DFT results

PBEsol on r2SCAN geometries predicts that interstitial Li in organosilicate glass (SiCOH) with a CH3/Si ratio of 2/3 (EF halfway between the valence and conduction band edges) (remark: not checked against measurements; the glass is a bond-switching model) has an energetically favoured charge state of 1 e.

DD-PBE0 gives a peroxide O-O dimer (self-trapped holes, defect charge +2) in amorphous Ga-Zn-O (1:5 Ga:Zn) (on atoms up to a few Å from an O site at the VB top, whose original bonds to Zn measured 1.91, 1.92, 2.06 and 2.08 Å) (remark: a learned potential made the glass; not checked against measurements, and a related check on crystals missed; one site in one model) an Ec − ε(2+/0) of 2.60 eV and an ε(2+/0) − Ev of 0.99 eV.

optB88-vdW//r2SCAN+rVV10 predicts that the reaction [C2H5O]* + Mo(PhEt)2 → [C2H5O]Mo(PhEt)* + PhEt (Mo(PhEt)2 = bis(ethylbenzene)molybdenum) at a full inhibitor layer of ethanol (bound by EtOH → C2H5O* + ½ H2; 6.7 per nm²), less one molecule per cell, on bare W(110) slab (simulation cell cross-section 1.48 nm²) (remark: not checked against measurements; from a constrained structure, not a true saddle; the reference layer relaxed to a lower form) has a TS energy relative to separated reactants of 2.34 eV and an activation barrier relative to the adsorbed state of 3.00 eV.

ωB97M-V//ωB97X-D3(BJ) gives the gas-phase dissociation HfCl3(OiPr)⁺ → HfCl2(OiPr)⁺ + Cl (remark: not checked against measurements) an E_diss at 0 K of 2.17 eV.

r2SCAN+rVV10 gives the polar Pca2₁ phase of ZrO2 with 6.25 cat.% Al and 6.25 cat.% Ta ((001)-oriented film, ε = -2% (biaxial), one Zr28Al2Ta2O64 special quasirandom structure, monodomain, x1 along the long cell axis, x3 along P referenced to fluorite) (remark: not checked against measurements; functionals disagree widely) a piezoelectric tensor component e33 of -0.90 C m⁻².

DFT (PBEsol) gives Ruddlesden-Popper Sr3Ti2O7 with 2 Pb for Sr in 2 formula units (lowest arrangement found, stress-free, space group P-1, the ideal Ruddlesden-Popper cell's axes a ≤ b) (remark: the same calculation in PBEsol on the r2SCAN+rVV10 structure missed its lab check) an optical dielectric constant along the a axis of 6.42, an ε^∞_bb of 6.22 and an ε∞ (E ∥ c) of 6.11.

rev-vdW-DF2 on r2SCAN+rVV10 geometries predicts that one Zn atom on suspended single-layer 1H-MoSe2 containing one Mo vacancy (remark: not checked against measurements; leaving the opening costs more) has a cross-layer diffusion barrier starting at the landing site of 0.00 eV.

HSE06 hybrid DFT gives V_O-N_O in bixbyite Y2O3 (lowest-energy structure taken separately for each charge) (remark: the supercell may bias an open shell's anisotropy; not checked against measurements) a minimum principal component of the elastic dipole tensor for q = 0 (positive = expansive) of 1.7 eV, an intermediate eigenvalue of the elastic dipole tensor in charge state 0 (positive for lattice expansion) of 2.8 eV and a largest principal value of the elastic dipole tensor in charge state 0 (positive for lattice expansion) of 5.8 eV.

transition-state theory on ωB97M-V//r2SCAN+rVV10 predicts that MoO2Cl2 adsorbed on OH-terminated monoclinic HfO2(-111) (2.3 terminal and 2.3 bridging OH nm⁻²) (simulation cell cross-section 1.31 nm²) (remark: not checked against measurements) has an Arrhenius activation energy for molecular desorption (250 °C) of 2.30 eV, a log10 of the rate coefficient for molecular desorption in s⁻¹ at 150 °C of -8.9, a log10 of the rate coefficient for molecular desorption in s⁻¹ at 250 °C of -3.7, a log10 of the rate coefficient for molecular desorption in s⁻¹ at 350 °C of -0.1 and a log10 of the rate coefficient for molecular desorption in s⁻¹ at 450 °C of 2.4.

ωB97M-V//r2SCAN+rVV10 predicts that an inhibitor layer of acetylacetone (enol) (bound by Hacac + OH* → C5H7O2* + H2O) on amorphous Ta2O5 with 4.7×10¹⁴ OH/cm² (simulation cell cross-section 1.27 nm²) (remark: r2SCAN+rVV10 missed its lab check on layers' densities and losses; one patch of a glass that a learned potential made; the slab has a lower form) has a reaction energy per added molecule from 0 to 0.8 per nm² of -0.95 eV, a reaction energy per added molecule from 0.8 to 1.6 per nm² of -0.69 eV, a reaction energy per added molecule from 1.6 to 2.4 per nm² of -0.28 eV, a reaction energy per added molecule from 2.4 to 3.1 per nm² of -0.13 eV and a reaction energy per added molecule from 3.1 to 3.9 per nm² of 0.28 eV.

LAK on r2SCAN geometries gives an O atom (bonded to 4 Zn; 3.02 Å from the defect) at an O vacancy holding one H (charge -1; as H on metal; the missing O was bonded to 4 Zn; nearest metals Zn at 1.6 Å, Zn at 1.8 Å, Zn at 1.9 Å, Zn at 2.1 Å and Zn at 2.9 Å) in amorphous gallium-zinc oxide (1:2 Ga:Zn) (remark: such values missed their lab check; a learned potential made the glass; it may ionize in a larger cell; metals trap two of the electrons, and in HSE06 such forms are almost never as stable as charge +1; the sign means little, as η is near 1) a ¹⁷O QCC (C_Q) of -2.40 MHz.

r2SCAN-D4//ωB97X-D3(BJ) predicts that the gas-phase protolysis Ru(C2H5)Cp(CO)2 + N2H4 → Ru(NH2NH)Cp(CO)2 + C2H6 (remark: the same calculation in ωB97M-V missed its lab check on activation energies) has an enthalpy of the singlet transition state relative to the separated reactants at 298 K of 188.0 kJ/mol.

optB88-vdW//rev-vdW-DF2 gives SiBrI3 surface species on a Mo3Si(110) slab with silicon termination (remark: the same calculation in rev-vdW-DF2 missed its lab check) an adsorption energy ΔE_ads (exothermic negative) of -2.49 eV and an energy of formation from HBr(g), SiH4(g), HI(g) and H2(g) of -5.31 eV.

CCSD(T)//ωB97X-D3(BJ) gives the gas-phase ion-pair formation e⁻ + ZnEtI → ZnEt⁺ + I⁻ + e⁻ (remark: not checked against measurements) a reaction threshold energy from thermochemistry at 0 K of 7.48 eV.

scalar-relativistic r2SCAN gives the isolated neutral Ti–Mo diatomic system (spin-polarized (unrestricted), lowest state found) an expectation value of the S² operator with the atoms 0.25 Å apart of 2.03, an expectation value of the S² operator with the atoms 0.3 Å apart of 2.03, an expectation value of the S² operator with the atoms 0.35 Å apart of 6.01, an expectation value of the S² operator with the atoms 0.4 Å apart of 6.01, an expectation value of the S² operator with the atoms 0.45 Å apart of 2.01 and an expectation value of the S² operator with the atoms 0.5 Å apart of 0.00.

HSE06 on r2SCAN geometries gives C2/m β-Ga2O3 with 8.33% Ti-for-Ga substitution (3.2×10²¹ dopants per cm³) (periodic supercell, dopant charge state q = 0, site next to 6 O, undoped r2SCAN cell parameters, SOC not included) (remark: not checked against measurements) a calculated average majority-spin in-gap impurity band energy relative to the VBM of 2.99 eV, a calculated bottom of the majority-spin impurity band in the band gap, measured from the valence band maximum of 2.89 eV, a calculated top of the majority-spin in-gap impurity band relative to the VBM of 3.05 eV, a filling fraction of the dopant-induced majority-spin band in the gap of 100 %, a Ti character of the majority-spin in-gap impurity band of 88 % and a projection of the spin-up (majority) in-gap impurity band onto the atoms adjacent to Ti of 6 %.

r2SCAN with a full core hole gives a hydroxyl's O at interstitial H (charge +1) in amorphous indium-zinc oxide (1:3 In:Zn) (remark: such values missed their lab check; a learned potential made the glass; some sites include a lasting rearrangement of the glass) a shift in the centre of gravity of the O K-edge absorption with respect to the same atom in the absence of the defect, mean across 15 sites of 0.89 eV, a change in centroid energy of an atom's O K-edge absorption on introducing the defect, lowest of 15 sites of 0.44 eV, a change in centroid energy of an atom's O K-edge absorption on introducing the defect, highest of 15 sites of 1.33 eV, a standard deviation (1σ) of the O K-edge absorption centroid shift over 15 sites of 0.26 eV, a 3-site average of the K-edge NEXAFS centroid shift for O bonded to 1 In and 2 Zn, with respect to the same atom in the defect-free cell of 0.71 eV and a shift of the centroid of the O K-edge absorption (relative to the same atom without the defect, mean over the 9 sites where it's bonded to 3 Zn) of 0.93 eV.

r2SCAN+rVV10 predicts that Y-doped wurtzite AlN with Y on 16.7% of cation sites, filling adjacent (0001) planes one after another (no applied stress or strain, modeled with an Al40Y8N48 cell) (remark: this method missed its lab check) has a thickness-mode electromechanical coupling coefficient kt² of 5.9 %.

r2SCAN+rVV10 predicts that CoCp(CO)2 adsorbed on bare bixbyite In2O3(111) (coverage 0.56 per nm², intact) has a length of the shortest adsorbate-to-surface O-In bond of 2.53 Å, a largest change in Co-C bond length on adsorption of 0.040 Å and a largest C-C bond length change, adsorbed minus free molecule of -0.010 Å.

DD-r2SCAN predicts that a Cl_S center in zincblende ZnS (F-43m) (lowest-energy structure taken separately for each charge) (remark: not checked against measurements) has an isotropic elastic dipole in charge state +1 with the Fermi level at the VBM (positive for lattice expansion) of 4.1 eV.

r2SCAN+rVV10 predicts that ZrO2 (polar orthorhombic Pca2₁) doped with Gd on 6.25% of the cation sublattice and charge-balanced by vacancies on 1.56% of O sites ((111) film with εxx = εyy = -2% in the film plane, one Zr30Gd2O63 SQS supercell, homogeneous reversal, former spacer layers carrying the polarization afterwards and former polar layers acting as spacers) (remark: the polar phase is strongly distorted) has a mean displacement of the anion sublattice relative to the cation sublattice of 0.467 Å and a Z* of an anion averaged over its travel of -2.00 e.

PBEsol ΔSCF on r2SCAN+rVV10 geometries predicts that a C atom (in C7H6O; bonded to 3 C) of reacted benzaldehyde (inserted into a surface Si-O bond) on a-SiO2 with OH coverage of 4.1 nm⁻² (surface coverage 0.69 nm⁻²) (remark: not checked against measurements; one small patch, and a learned potential made the glass; the surface is metastable, as it has a lower form; other products may be lower) has a core-level C 1s binding-energy shift (relative to C bonded to 3 C in gaseous benzaldehyde) of -0.56 eV.

ωB97M-V//ωB97X-D3(BJ) gives gaseous CH2(SiCl3)2 (name: bis(trichlorosilyl)methane) a cation energy change on optimisation from the neutral molecule's geometry of -0.78 eV.

B2GP-PLYP-D3(BJ)//ωB97X-D3(BJ) gives the gas-phase dissociative electron attachment e⁻ + BH(NMe2)2 → BH(NMe2) + NMe2⁻ (remark: not checked against measurements) a reaction threshold energy from thermochemistry at 0 K of 4.29 eV.